Simulation summary

Crystal & System & Functional & Remark & Arrhenius activation energy of molecular desorption (250 °C) [eV] & Log10 of the rate constant of molecular desorption in s⁻¹ (150 °C) & Log10 of the rate constant of molecular desorption in s⁻¹ (250 °C) & Log10 of the rate constant of molecular desorption in s⁻¹ (350 °C) \\
\hline
a-SiO$_2$ with an OH site density of 4.1 sites/nm² & HfCl4 adsorbed on a full inhibitor layer of dichlorodimethylsilane (bound by SiMe2Cl2 + H* → SiC2H6Cl* + HCl; 2.8 per nm²), less one molecule per cell,, 1.45 nm² cell & transition-state theory on ωB97M-V//r²SCAN+rVV10 & not checked against measurements; one patch of a glass that a learned potential made; the slab has a lower form; with estimated vibrations & 1.01 & 5.6 & 7.9 & 9.5 \\
pristine Ru(0001) & HfCl4 adsorbed on a full inhibitor layer of butylphosphonic acid (bound by BuPO3H2 → PC4H10O3* + ½ H2; 5.7 per nm²), 1.57 nm² cell & transition-state theory on optB88-vdW//r²SCAN+rVV10 & not checked against measurements; the reference layer relaxed to a lower form; with estimated vibrations & 0.57 & 9.7 & 11.0 & 11.9 \\
a-Si$_3$N$_4$ with 4.3 NH$_2$/nm² and 4.3 NH/nm² & tricarbonyl(trimethylenemethane)ruthenium adsorbed on a full inhibitor layer of acetylacetone (enol) (bound by Hacac + NH2* → C5H7O2* + NH3; 3.4 per nm²), less one molecule per cell,, 1.16 nm² cell & transition-state theory on optB88-vdW//r²SCAN+rVV10 & not checked against measurements; one patch of a glass that a learned potential made; the slab has a lower form; with estimated vibrations & 0.79 & 8.1 & 9.9 & 11.1 \\